DFT results

CoTe2 in P-3m1, sheet, 1 layer
functional: rev-vdW-DF2
nearest-neighbor distance averaged over all atoms: 2.543 Å
thickness between the outermost atoms: 2.938 Å
lattice constant a: 3.596 Å